First-principles data

Crystal & Symmetry & System & Theory & Ionization potential [eV] \\
\hline
trigonal Li1 Lu1 Te2 (11-20) & #164 & slab thickness = 8.4 Å & GGA-PBEsol & 5.27 \\
triclinic Cd3 Hg2 S1 Te4 (010) & #1 & slab thickness = 9.0 Å & r2SCAN meta-GGA & 5.48 \\
cubic Li1 Rh1 Sn1 Zr1 (110) & #216 & slab thickness = 9.0 Å & HISS+SOC & 3.24 \\
tetragonal Bi1 Br1 Sr4 Te2 (100) & #139 & slab thickness = 13.2 Å & HSE06 hybrid DFT & 4.01 \\
orthorhombic Br1 F2 K1 Pb1 (100) & #63 & slab thickness = 8.9 Å & HSE06 hybrid DFT & 6.93 \\
monoclinic In1 Mo1 O4 (001) & #14 & slab thickness = 3.6 Å & TASK & 4.96 \\
SrCuAs & P-6m2 & (11-20) surface, 8.3 Å film & vdW-DF2 & 3.70 \\
trigonal Hg1 S4 Zn3 (11-20) & #156 & slab thickness = 5.8 Å & r²SCAN+rVV10 & 6.31 \\